compound & symmetry & case & functional & result \\
\hline
PrFeCo4 & P-6m2, No. 187 & - & r²SCAN & formation energy -0.01 eV/atom \\
BaHf2O5 & I4/mcm & - & r²SCAN & ρ 8.83 g/cm³; energy relative to the most stable decomposition products 239 meV atom⁻¹; cohesive energy 7.11 eV/atom \\
ScCoSn & P63mc & - & r²SCAN & V/N 18.3 Å³ per atom \\
Cr2MnC2 & Pnma & - & PBE & formation energy -0.10 eV/atom \\
AgAuSe & Pbcm, No. 57 & - & r²SCAN+rVV10 & ρ 9.28 g/cm³; energy relative to the most stable decomposition products 79 meV atom⁻¹; cohesive energy 3.26 eV/atom \\
Fe6CN & P312, No. 149 & - & r²SCAN & computed band gap 0.00 eV \\
K2CoO2 & Ibam, No. 72 & - & r²SCAN & ρ 3.39 g/cm³; cohesive energy 3.69 eV/atom \\
Lu2AuO2F3 & C2/m, No. 12 & - & HSE06 & formation energy -3.22 eV/atom \\
BaPtGe2P & I4mm & - & r²SCAN & V/N 20.8 Å³ per atom \\
HfZr5Ir3 & Fmmm & compare: mixture & LDA & V_LDA 19.15 Å³ per atom; LDA formation energy -0.669 eV/atom \\
KCuMnSe2 & Cccm, No. 66 & - & r²SCAN & ρ 4.59 g/cm³; energy relative to the most stable decomposition products 8 meV atom⁻¹; cohesive energy 3.55 eV/atom \\
CaVO3 & P4mm, No. 99 & - & r²SCAN+U & V/N 11.4 Å³ per atom \\
NaNiRuF6 & P312, No. 149 & - & r²SCAN+rVV10 & site magnetic moment (max.) 1.70 μ_B; magnetic polarization J 0.00 T; energy change from FM to the most stable non-FM ordering -0.4 meV per magnetic atom \\
CuCo2S3 & Imm2, No. 44 & double counting: fixed, kelvin: 600 & PBEsol+DMFT at 600 K with a fixed double counting & spectral weight on magnetic ions normalised to the total at the poorer edge of the DMFT energy gap, assigned 0 if there is no gap or a broad band sets it 0.0 %; mean persistent Co moment (DMFT) 1.0 μ_B \\
LiTlCa2O4 & I4/mmm & - & r²SCAN & net magnetic moment μ 0.00 μ_B/atom \\
MoMnP2 & P6_3/mmc, No. 194 & - & r²SCAN & B0 147 GPa \\